First-principles data

With r2SCAN+rVV10, we obtain for a Cl atom (bonded to Si; one of 2 alike) of intact adsorbed SiMeCl3 on O-precovered Ru(0001) (0.25 ML, hcp sites, 2×2) (coverage 0.99 × 10¹⁴ cm⁻²) (remark: at best metastable, as a reacted form is lower) an interatomic distance between bonded Cl and Si atoms of 2.04 angstrom and a height relative to the topmost heavy atom of the surface before adsorption of 4.6 angstrom.

Calculations on a Cl atom (bonded to Si, and to Zr of the surface; accepting an H bond from O) of intact adsorbed Si2Cl6 on OH-terminated m-ZrO2(-111) (4.5 bridging OH nm⁻²) (coverage 0.75 × 10¹⁴ cm⁻²) with r2SCAN+rVV10 (remark: partly dissociated, with a bond stretched by over 18%; a bond of the surface opens) yield an interatomic distance between bonded Cl and Si atoms of 2.21 angstrom, a chlorine–zirconium bond distance to the surface of 3.15 angstrom, a length of the hydrogen bond accepted from oxygen, measured between H and the acceptor of 2.42 angstrom and a height relative to the topmost heavy atom of the surface before adsorption of 1.3 angstrom.

With r2SCAN+rVV10, we obtain for a Cl atom (bonded to Si; one of 2 alike) of intact adsorbed SiCl2 on (OH + H)/Si(100)-(2×1) (one pair per dimer, all OH on one side of the row) (coverage 0.85 × 10¹⁴ cm⁻²) (remark: the surface is metastable, as it has a lower form; at best metastable, as a reacted form is lower) an interatomic distance between bonded Cl and Si atoms of 2.16 angstrom and a height relative to the topmost heavy atom of the surface before adsorption of 0.5 angstrom.

Calculations on a Cl atom (bonded to Si) of intact adsorbed Si(nPr)Cl3 on adsorbate-free W (110) facet (coverage 0.88 × 10¹⁴ cm⁻²) with r2SCAN+rVV10 (remark: at best metastable, as a reacted form is lower) yield an interatomic distance between bonded Cl and Si atoms of 2.04 angstrom and a height relative to the topmost heavy atom of the surface before adsorption of 5.6 angstrom.